rVV10 gives monoclinic C10H10Cl6IN2P (space group C2/m) a conduction-band effective mass of 0.95 m₀. DFT (r2SCAN) predicts that orthorhombic Rb2PbTe2 (space group Ibam) (+1.5% biaxial strain parallel to (001)) has a directionally averaged hole effective mass (harmonic mean) of 1.687 m₀, an elastic strain energy of 1.702 meV/atom and a half-trace of the in-plane stress tensor (compression negative) of 0.384 GPa. MS-B86bl predicts that monoclinic Sn4PbHgSe6 (space group C2/m) has a R(589 nm) of 57.91 %, a real part of the complex refractive index at 589 nm of 4.814, an extinction coefficient k at 589 nm of 3.456, a real part of the complex refractive index at 193 nm of 0.986 and an extinction coefficient k at 193 nm of 1.442. DFT (LDA) predicts that cubic CdScRhPt (space group F-43m) has a density of states within about 0.2 eV of the Fermi energy of 0.549 states/eV per atom and a mean Fermi velocity ⟨vF⟩ of 3.852 10⁵ m/s. DFT-PBEsol predicts that orthorhombic Cs4Ag2PAs (space group Amm2) has a lowest zone-center optical phonon frequency (negative if imaginary) of 38.72 cm^-1. B3PW91 predicts that triclinic TlC4O2F2 (space group P-1) ([010] axis strained by +1.5%, remaining dimensions unchanged) has a calculated band gap of 4.40 eV. DFT-PBEsol predicts that rhombohedral KClF6 (space group R-3m) (+0.8% biaxial strain parallel to (11-20)) (remark: doubtful: two programs disagree under PBEsol) has a conduction-band effective mass of 1.87 m₀. PET-OMat-S (machine-learned potential) gives orthorhombic CrPt (space group Pmma) (remark: not the ground state) an arithmetic mean of the Voigt and Reuss shear moduli of 117.3 GPa, a VRH Young's modulus of 299.7 GPa, a νH of 0.278, a polycrystalline longitudinal sound velocity of 5.006 km/s, a shear sound speed (polycrystalline) of 2.777 km/s and a Debye temperature (elastic) of 386.8 K. DFT (r2SCAN) predicts that hexagonal Pd3Ni13 (space group P-6m2) has a magnetic moment per atom of 0.69 μB per atom. DFT-PBEsol predicts that tetragonal RhAu8 (space group I4/mmm) (+1.5% axial strain in the [001] direction) has a density of states within about 0.2 eV of the Fermi energy of 0.483 states/eV per atom, an elastic strain energy of 0.237 meV/atom and an applied uniaxial stress (σ > 0 for tension) of 0.612 GPa. v2-sregTM predicts that orthorhombic Nb2WMo4 (space group Fmm2) (+3.6% axial strain in the [010] direction) has a density of states within about 0.2 eV of the Fermi energy of 0.561 states/eV per atom. DFT-PBEsol predicts that trigonal Zr2PdAuGa2 (space group P-3m1) (ordering with P-3m1 symmetry, 38% of pairs unlike) has a crystallographic density Dx of 9.914 g/cm^3, an average nearest-neighbor distance ⟨dNN⟩ of 2.667 Å, an a of 4.406 Å and a lattice constant c of 24.92 Å. r2SCAN+rVV10 predicts that Sn4Se3SC4N4F4 (space group Pm) has a smallest first-neighbour distance of fluorine of 2.210 Å and a longest F bond length in the first coordination shell of 2.553 Å. rVV10 gives Hf4VSSe9 (space group P3m1) an average volume per atom of 24.5 Å³/atom. TASK gives tetragonal TlHBr2 (space group I4/mcm) (+3% shear, axes [110] and [001]) a conduction-band effective mass of 0.40 m₀. PET-OMAD-S (machine-learned potential) gives tetragonal RbAgHgS2 (space group I-4m2) (remark: without LO-TO splitting) an ω_max(Γ) of 242 cm^-1.